Simulation summary

| Formula | System | Functional | Remark | Configuration coordinate displacement ΔQ for the +3/+2 transition [amu^½ Å] | Maximum ionic displacement between the +3 and +2 charge states [Å] |
|---|---|---|---|---|---|
| m-HfO₂ | N at the O position paired with N at the O position (N_O–N_O), first O site 3-coordinate by Hf, mean 2.08 Å, second O site 3-coordinate by Hf, mean 2.08 Å, spin-only moments 1 μB (charge +3) and 2 μB (charge +2), charge +3 in a higher-lying local minimum | HISS | it has rearranged away from the named sites; the spin is unsure | 2.82 | 0.15 |